Calculated properties

Crystal	Space group	Case	Theory	Result
PtIrGeSi	Pmn2$_{1}$	-	DFT (LDA)	DOS near E$_{F}$ (about ±0.2 eV) 0.150 states/eV per atom
Zr$_{3}$VO$_{8}$ (zirconium vanadium oxide)	Pm$\bar{3}$m	at p = 2 GPa	DFT-PBEsol	volume per atom 10.2 Å³/atom